First-principles data

CaBeO2 [I-42d] (compare: mixture) was studied in RPBE against the same mixture, where its energy above the competing-phase mixture (RPBE) equals 176 meV atom⁻¹.